When aqueous [TiOCl2(H2O)3] + H⁺ + e⁻ ⇌ [TiCl2(OH)(H2O)3] is calculated with ωB97M-V/C-PCM//B3LYP-D4 with no outer waters (remark: the same calculation in ωB97M-V/SMD missed its lab check; a structure keeps a stray imaginary mode), the E° vs SHE is 0.40 V.